Computed values

| crystal | symmetry | system | theory | remark | result |
|---|---|---|---|---|---|
| 4H-SiC | P63mc | vacancy of C, on the quasi-cubic site of C, net spin 0 μB at charge 0 and 1 μB at charge -1 | HISS | one charge is never the lowest (negative U); such values missed their lab check | E_opt (vertical), electron photoionization to the conduction band from charge -1 1.29 eV; vertical emission energy for radiative hole capture at charge state -1 2.39 eV |
| the gas-phase dissociative electron attachment e⁻ + Ge(vinyl) → Ge + C2H3⁻ | - | - | CCSD(T)//ωB97X-D3(BJ) | not checked against measurements; an atom's spin-orbit lowering may be too small | thermodynamic energy threshold E_thr at 0 K 2.32 eV |
| a-InGaZnO (In:Ga:Zn = 3:1:1) | - | O atom (of a hydroxyl; neighbours Zn at 2.11 Å (which has 4 O), In at 2.26 Å (6 O), In at 2.28 Å (5 O); H at 0.977 Å; 0.98 Å from the defect) at interstitial H (charge +1; as a hydroxyl; nearest metals In at 2.6 Å, In at 2.7 Å, Zn at 2.9 Å, In at 2.9 Å and In at 3.1 Å), 1 eV broadening, energy scale calibrated to ZnO's measured peak | LAK with a full core hole on r2SCAN geometries | not checked against measurements; a learned potential made the glass | X-ray absorption cross-section σ at O K-edge peak 1 of 4 1.28 Mb; σ_peak (O K-edge, 2nd of 4 peaks) 1.08 Mb; absolute height of the 3rd of 4 oxygen K-edge absorption peaks 0.51 Mb; peak absorption cross section σ_peak at the oxygen K edge (4th peak out of 4) 0.44 Mb |
| OH-covered am-InGaZnO4 in a rearranged geometry, with 6.9 × 10¹⁴ OH/cm² replaced by Br | - | removal of one surface atom as InBr3(g), 1.16 nm² cell | rev-vdW-DF2//r2SCAN+rVV10 | not checked against measurements; a rebuilt layer, which a real surface needn't reach; an upper bound; one patch of a glass that a learned potential made | lowest removal energy found among the sites, with any ligands supplied by the surface 3.58 eV |
| a-Al2O3 slab with 7.2 surface OH per nm² | - | reaction O-H* + AlMe2(OiPr) → O-AlMe2* + iPrOH (AlMe2(OiPr) = isopropoxodimethylaluminium), 1.11 nm² cell | HSE06-D3(BJ)//r2SCAN+rVV10 | r2SCAN+rVV10 missed its lab check on barriers; an unconfirmed saddle; one patch of a glass that a learned potential made; the slab has a lower form | ΔETS (vs. separated reactants) -2.41 eV |
| the gas-phase dissociation SiF2(NH2)2⁺ → SiF(NH2)2 + F⁺ | - | - | ωB97M-V//ωB97X-D3(BJ) | not checked against measurements | 0 K dissociation energy 14.80 eV |
| elementary step SiHCl2* + * → SiCl2* + H* on Mo(110) | - | - | r2SCAN+rVV10//rev-vdW-DF2 | the same calculation in rev-vdW-DF2 missed its lab check; further bonds break past the saddle | intrinsic activation energy of the surface step, from the adsorbed reactant 0.13 eV |
| Cu | #225 | interstitial He, most stable site, He next to 4 Cu | r2SCAN | - | nearest He–Cu separation 1.85 Å; He offset from the nearest ideal Cu position 1.55 Å |
| aqueous Si–N bond cleavage by OH⁻ at a SiH-NH corner site of the Si4(NH)6 cage model of silicon nitride (other corners H-terminated) | - | 3 further explicit waters, etchant at 1 mol/L, associative path | ωB97M-V/C-PCM//B3LYP-D4 | this method missed its lab check; ωB97M-V's Si-N barriers are far below those from measured etch rates | ΔG‡ at 25 °C (maximum rise in G from the reactants or any prior minimum) 44.9 kJ mol⁻¹; log10 of the reaction rate per bond in 1/s from the Eyring equation at 25 °C with 1 M etchant 4.9 |
| the reaction WBr* + H* → W* + HBr* on W(110) | - | - | optB88-vdW//rev-vdW-DF2 | this method puts whole depositions too far uphill | reaction energy with each species adsorbed separately 2.32 eV |
| interstitial H near the interface of SiO2 with the ±c faces of 4H-SiC | - | 0.6 Å into the amorphous SiO2 from interface 1, the Si face, (0001), of 4H-SiC against SiO2, bonded to 1 Si at charge +1, bonded to 1 Si at charge -1, Fermi level at the VBM of 4H-SiC, against H2 molecules | HSE06 | one site in one model; not checked against measurements | formation energy for a defect charge of +1 -1.38 eV; formation energy for a defect charge of 0 0.00 eV; formation energy for a defect charge of -1 2.25 eV |
| surface step MoO2Br2* + SiCl3* → MoO2Br* + SiBrCl3* on the silicon-terminated (110) face of Mo3Si | - | - | r2SCAN+rVV10//rev-vdW-DF2 | the same calculation in rev-vdW-DF2 missed its lab check; the top lies below the separated reactants or products | activation energy relative to the separately adsorbed reactants 0.59 eV |